Computed values

Formula	Space group	experiment	Functional	Result
La6SnGe2	Immm	-	DFT-r2SCAN	E_f -0.70 eV per atom
h-BN	-	longitudinal speed of sound 5.03 km/s (hexagonal), Debye temperature 598 K (hexagonal (h-BN)); BN (zincblende, F-43m): transverse speed of sound 10780 m/s (orientational average, from measured elastic moduli)	r²SCAN+rVV10	B/G 1.45; longitudinal wave velocity 10.9 km s⁻¹; shear wave velocity 6.56 km s⁻¹; Debye sound velocity vD 7.26 km s⁻¹; ΘD 1045 K; lower limit of lattice thermal conductivity 3.1 W m-1 K-1
AgO	P42/mmc	-	DFT-r2SCAN	σ_abs/V for a small spherical nanoparticle in water at λ = 400–700 nm 9.9 μm²/μm³; σ_abs/V for a small spherical nanoparticle in water at λ = 700–1350 nm 27 μm²/μm³
BaIrBi2	Cmcm	-	r²SCAN+rVV10	reflectance at a wavelength of 450 nm 42 %; reflectance at a wavelength of 550 nm 47 %; reflectance at a wavelength of 633 nm 46 %; reflectance at a wavelength of 650 nm 45 %
ScMg3Ag2	Pmc21	-	DFT-r2SCAN	real permittivity ε′ at 633 nm -13; optical dielectric constant (imaginary part, 633 nm) 17
Zr2Ni3Si	R-3m	-	DFT-r2SCAN	Vzz at the Zr nucleus 1.08 ×10²¹ V/m²; Zr quadrupolar asymmetry parameter ηQ 0.00; modulus of the zirconium nuclear quadrupole coupling e²Qq/h 4.60 MHz; position of the highest-frequency peak in the zirconium NQR spectrum 1.38 MHz; Vzz at the Ni nucleus -1.36 ×10²¹ V/m²; Ni quadrupolar asymmetry parameter ηQ 0.58
La2AuGa2	C2/m	-	DFT-r2SCAN	σ_abs/V for a small spherical nanoparticle in water at λ = 400–700 nm 20 μm²/μm³; σ_abs/V for a small spherical nanoparticle in water at λ = 700–1350 nm 5.6 μm²/μm³
Cs3Na2SnP3	Cmce	-	r²SCAN+rVV10	mean atoms-in-molecules (AIM) basin volume for Cs 39.2 Å³; mean atoms-in-molecules (AIM) basin volume for Na 9.9 Å³; mean atoms-in-molecules (AIM) basin volume for Sn 21.9 Å³; mean atoms-in-molecules (AIM) basin volume for P 40.0 Å³